With r²SCAN, we obtain for an O atom (bonded to 1 In, 1 Ga and 1 Zn; 3.58 Å from the defect) at interstitial H (charge +1; as a hydroxyl; nearest metals In at 2.6 Å, In at 2.6 Å, Ga at 2.8 Å, Zn at 3.4 Å and In at 3.5 Å) in a-InGaZnO₄ at a low density of 4.75 g/cm³ (remark: not checked against measurements; a learned potential made the glass; without the cell's charged background, about 0.2 eV higher per unit of positive charge; with the core hole its sign may differ) an initial-state O 1s binding-energy shift (relative to its element's mean in the defect-free film) of 0.21 eV and an initial-state O 1s binding-energy shift (relative to the same atom without the defect) of 0.21 eV.